Calculated properties

| compound | space group | method | bulk modulus K [GPa] |
|---|---|---|---|
| W2TaTlSe6 | P-62m | r²SCAN+rVV10 | 46 |